Calculated properties

Compound & Symmetry & Case & Method & Remark & Result \\
\hline
fcc Rh with a Σ19 (331)[1$\bar{1}$0] symmetric tilt grain boundary & - & - & RPBE & the same calculation in r2SCAN missed its lab check & grain boundary energy 1.167 J/m² \\
deposition of Mo(s) from MoF$_{5}$(g) and 5/2 CH$_{3}$CH(CH$_{3}$)OH(g), releasing 5/2 CH$_{3}$C(CH$_{3}$)O(g) and 5 HF(g) & - & - & ωB97M(2) with measured sublimation enthalpies & the same calculation in ωB97M-V missed its lab check & reaction enthalpy at 298 K 1.09 eV \\
Pt (111), bare & - & MoCl5 adsorbed, 1.07 nm² of surface per supercell & r2SCAN+rVV10 & includes a change of the surface's moments; its electronic state is in doubt & shortest distance from the molecule's Mo to the surface's Pt 2.50 Å; shortest distance from the molecule's Cl to the surface's Pt 2.38 Å; elongation of the molecule's most stretched Mo-Cl bond on adsorption 17 %; net Bader charge of the adsorbed molecule -0.37 e \\
isolated W atom on unsupported graphene with a divacancy whose rim has 4 C sites occupied by N & - & adatom at its binding site & r2SCAN+rVV10 & the spin state depends on the k-mesh & Hirshfeld moment of W 2.02 μB; net spin moment 2 μB \\
(Ca, Ta)-codoped w-GaN with Ca on 8.33% and Ta on 4.17% of cation sites & - & no applied stress, one quasirandom Ga$_{42}$Ca$_{4}$Ta$_{2}$N$_{48}$ supercell, single-domain homogeneous reversal by way of the h-BN-type structure & HSE06 on r2SCAN+rVV10 geometries & - & calculated band gap (at the transition state) 2.5 eV \\
gaseous CoCl(NMe3) & - & name: chloro(trimethylamine)cobalt & ωB97M-V//ωB97X-D3(BJ) & not checked against measurements & adiabatic ionization energy 7.02 eV \\
amorphous In-Ga-Zn oxide (In:Ga:Zn = 1:2:1) & - & H atom (neighbours Ga at 1.57 Å (which has 4 O); nearest O at 2.29 and 2.64 Å) at an O vacancy holding one H (charge 0; as H on metal; the missing O was bonded to 1 In and 2 Ga; nearest metals In at 1.7 Å, Ga at 1.8 Å, In at 2.7 Å, Ga at 2.8 Å and Ga at 3.3 Å) & DFT-r2SCAN & a learned potential made the glass; it may ionize in a larger cell; this form is never the stable one in HSE06 & net s spin on the atom (in its PAW sphere) 0.005 electrons \\
gas-phase ligand-exchange reaction TiBr4 + AlCl3 → TiBr3Cl + AlBrCl2 & - & - & ωB97X-D3(BJ) & - & reaction entropy at 298 K and 1 bar 23.6 J/(mol K); zero-point contribution to the reaction enthalpy 0.1 kJ/mol \\
bare NiAl(110) & - & Cl atom (bonded to Al and 2 Ni of the surface) of reacted SnCl4 (split into Cl3Sn (on Al and Ni) and Cl (on Al and Ni)), coverage 1.08 per nm² & RPBE ΔSCF on r2SCAN+rVV10 geometries & its lab check passed, but had no case like this; other products may be lower & core-level Cl 2p3/2 binding energy (from the Fermi level, calibrated to one measured line) 198.91 eV \\
unimolecular decomposition of the free GeClI$_{2}$ cation to Cl + GeI$_{2}$⁺ & - & - & ωB97M-V//ωB97X-D3(BJ) & not checked against measurements & dissociation energy at 0 K 3.30 eV \\
gallium antimonide (GaSb) & F$\bar{4}$3m & (111) CTB, rotational twin, free-electron concentration 2×10²⁰ cm⁻³ & LDA on r2SCAN geometries & not checked against measurements & fault energy 22.8 mJ/m² \\
hydroxylated MgO(111) surface with 13.1 bridging OH groups per nm² & - & O atom (in CH3O3S; bonded to S; accepting an H bond from O; one of 2 alike) of the adsorbed product of the step OH* + MeSO3H → O3SMe* + H2O, areal coverage of 1.09 per square nanometer & r2SCAN ΔSCF on r2SCAN+rVV10 geometries & its lab check passed, but had no case like this; the product may have lower forms & core-level O 1s binding energy (from the vacuum level of the adsorbate-free surface, calibrated to one measured line) 535.17 eV; core-level O 1s binding-energy shift (relative to the substrate's own line) 2.94 eV; initial-state part of the O 1s shift (relative to the substrate's own line) 2.38 eV; final-state (screening) part of the O 1s shift (relative to the substrate's own line) 0.56 eV \\
Sb in place of one Si atom in the top plane of the Ni/Si-terminated NiSi(111) surface & - & axes b < a < c & rev-vdW-DF2 & this method missed its lab check on pure metals & substitution energy (Sb taken from gaseous SbH3 minus 3/2 H2, Si returned to solid Si) -2.09 eV; segregation energy (from the like site 4.9 Å deep, negative if this site is favored) -2.07 eV \\
methylated a-SiO$_{2}$ slab modeling SiOCH, bearing 2.8 Si-CH$_{3}$ groups and 1.4 OH groups per nm² & - & acetic acid adsorbed, supercell area 1.45 nm², p$_{gas}$ = 10 Pa & transition-state theory on HSE06-D3(BJ)//r2SCAN+rVV10 & not checked against measurements; a lower, reacted state exists; one patch of a glass that a learned potential made; the slab may have a lower form & log10 of the equilibrium fractional coverage by the intact molecule, ignoring reactions (250 °C) -5.4 \\
amorphous form of InGaZnO$_{4}$ & - & O atom (bonded to 2 In and 2 Zn at 1.89 to 2.21 Å), pristine, quenched model 3 & DFT-r2SCAN & such values missed their lab check; a learned potential made the glass & quadrupole coupling C_Q of ¹⁷O 2.49 MHz; field-gradient asymmetry η 0.71 \\
Sc-decorated Σ7 (21$\bar{3}$0)[0001] STGB of HCP Ru & - & replacing Ru, 3.28 solute atoms per nm² & LAK + Landauer transport & the same calculation in r2SCAN missed its lab check on pure metals' clean boundaries; may not be converged & specific resistance added to the clean boundary's 0.266 fΩ m²; specific resistance 0.844 fΩ m²; mean electron reflection probability 55.3 %; Landauer conductance per area 0.6549 ×10¹⁵ S/m² \\